Calculated properties

VPO₅ (P4̄), temperature: 300 by Boltzmann equation in PET-MAD, on a structure that the potential relaxed and DFT didn't -> fractional contribution of the wave-like channel to κ_ph at T = 300 K from the BTE using a machine-learning potential (MLP) 17.73 %, proportion of heat-carrying phonon scattering due to 4-phonon interactions at 300 K (Peierls-Boltzmann equation, machine-learning force field) 13.8 %, cutoff MFP giving half of the total lattice thermal conductivity at 300 K by the BTE with a machine-learned force field 10.4 nm, κ_L along a at 300 K (MLIP, BTE) 4.56 W/m·K, bb component of the lattice thermal conductivity tensor at 300 K (BTE with MLIP force constants) 4.56 W/m·K, lattice thermal conductivity along [001] at 300 K obtained by solving the BTE with MLIP force constants 2.35 W/m·K
SrV₂O₃ (P3̄m1), temperature: 300 by Boltzmann equation in PET-OMat, on a structure that the potential relaxed and DFT didn't -> fractional contribution of the wave-like channel to κ_ph at T = 300 K from the BTE using a machine-learning potential (MLP) 1.72 %, proportion of heat-carrying phonon scattering due to 4-phonon interactions at 300 K (Peierls-Boltzmann equation, machine-learning force field) 9.1 %, cutoff MFP giving half of the total lattice thermal conductivity at 300 K by the BTE with a machine-learned force field 22.2 nm, κ_L along a at 300 K (MLIP, BTE) 11.02 W/m·K, bb component of the lattice thermal conductivity tensor at 300 K (BTE with MLIP force constants) 11.02 W/m·K, lattice thermal conductivity along [001] at 300 K obtained by solving the BTE with MLIP force constants 8.49 W/m·K
SrNiO3 (C2/m), temperature: 300 by Boltzmann equation in PET-MAD, on a structure that the potential relaxed and DFT didn't -> fractional contribution of the wave-like channel to κ_ph at T = 300 K from the BTE using a machine-learning potential (MLP) 19.74 %, proportion of heat-carrying phonon scattering due to 4-phonon interactions at 300 K (Peierls-Boltzmann equation, machine-learning force field) 12.1 %, cutoff MFP giving half of the total lattice thermal conductivity at 300 K by the BTE with a machine-learned force field 11.9 nm, κ_L along a at 300 K (MLIP, BTE) 1.78 W/m·K, bb component of the lattice thermal conductivity tensor at 300 K (BTE with MLIP force constants) 2.16 W/m·K, lattice thermal conductivity along [001] at 300 K obtained by solving the BTE with MLIP force constants 3.15 W/m·K
MgSb₂O₆ (P4₂/mnm), temperature: 300 by Boltzmann equation in PET-MAD, on a structure that the potential relaxed and DFT didn't -> fractional contribution of the wave-like channel to κ_ph at T = 300 K from the BTE using a machine-learning potential (MLP) 1.02 %, proportion of heat-carrying phonon scattering due to 4-phonon interactions at 300 K (Peierls-Boltzmann equation, machine-learning force field) 3.1 %, cutoff MFP giving half of the total lattice thermal conductivity at 300 K by the BTE with a machine-learned force field 93.9 nm, κ_L along a at 300 K (MLIP, BTE) 26.07 W/m·K, bb component of the lattice thermal conductivity tensor at 300 K (BTE with MLIP force constants) 26.07 W/m·K, lattice thermal conductivity along [001] at 300 K obtained by solving the BTE with MLIP force constants 29.80 W/m·K
Sr₂Dy₂CuAuTe₃Se₃ (P2₁/m), temperature: 300 by Boltzmann equation in PET-OMat, on a structure that the potential relaxed and DFT didn't -> fractional contribution of the wave-like channel to κ_ph at T = 300 K from the BTE using a machine-learning potential (MLP) 43.00 %, proportion of heat-carrying phonon scattering due to 4-phonon interactions at 300 K (Peierls-Boltzmann equation, machine-learning force field) 14.0 %, cutoff MFP giving half of the total lattice thermal conductivity at 300 K by the BTE with a machine-learned force field 2.6 nm, κ_L along a at 300 K (MLIP, BTE) 0.36 W/m·K, bb component of the lattice thermal conductivity tensor at 300 K (BTE with MLIP force constants) 0.64 W/m·K, lattice thermal conductivity along [001] at 300 K obtained by solving the BTE with MLIP force constants 0.31 W/m·K
CsCuTeSe₃ (P2₁3), temperature: 300 by Boltzmann equation in PET-MAD, on a structure that the potential relaxed and DFT didn't -> fractional contribution of the wave-like channel to κ_ph at T = 300 K from the BTE using a machine-learning potential (MLP) 59.87 %, proportion of heat-carrying phonon scattering due to 4-phonon interactions at 300 K (Peierls-Boltzmann equation, machine-learning force field) 28.9 %, cutoff MFP giving half of the total lattice thermal conductivity at 300 K by the BTE with a machine-learned force field 4.4 nm, κ_L along a at 300 K (MLIP, BTE) 0.18 W/m·K, bb component of the lattice thermal conductivity tensor at 300 K (BTE with MLIP force constants) 0.18 W/m·K, lattice thermal conductivity along [001] at 300 K obtained by solving the BTE with MLIP force constants 0.18 W/m·K
LiGa₃SnP₄ (P3m1), temperature: 300 by Boltzmann equation in PET-MAD, on a structure that the potential relaxed and DFT didn't -> fractional contribution of the wave-like channel to κ_ph at T = 300 K from the BTE using a machine-learning potential (MLP) 3.62 %, proportion of heat-carrying phonon scattering due to 4-phonon interactions at 300 K (Peierls-Boltzmann equation, machine-learning force field) 20.9 %, cutoff MFP giving half of the total lattice thermal conductivity at 300 K by the BTE with a machine-learned force field 25.0 nm, κ_L along a at 300 K (MLIP, BTE) 5.77 W/m·K, bb component of the lattice thermal conductivity tensor at 300 K (BTE with MLIP force constants) 5.77 W/m·K, lattice thermal conductivity along [001] at 300 K obtained by solving the BTE with MLIP force constants 0.78 W/m·K
BaCu2O4 (Fmmm), temperature: 300 by Boltzmann equation in PET-MAD, on a structure that the potential relaxed and DFT didn't -> fractional contribution of the wave-like channel to κ_ph at T = 300 K from the BTE using a machine-learning potential (MLP) 2.44 %, proportion of heat-carrying phonon scattering due to 4-phonon interactions at 300 K (Peierls-Boltzmann equation, machine-learning force field) 10.6 %, cutoff MFP giving half of the total lattice thermal conductivity at 300 K by the BTE with a machine-learned force field 14.3 nm, κ_L along a at 300 K (MLIP, BTE) 4.75 W/m·K, bb component of the lattice thermal conductivity tensor at 300 K (BTE with MLIP force constants) 3.82 W/m·K, lattice thermal conductivity along [001] at 300 K obtained by solving the BTE with MLIP force constants 25.03 W/m·K